Simulation summary

Si diffusion hop via the Si³⁺-O-Si⁴⁺ bridge in Si(110)/SiO<sub>2</sub> interface model D (across 28, ∠Si-O-Si = 158°) by PET-MAD (a learned potential) => formation energy relative to the atom in crystalline Si 3.93 eV, energy change in the hop 0.161 eV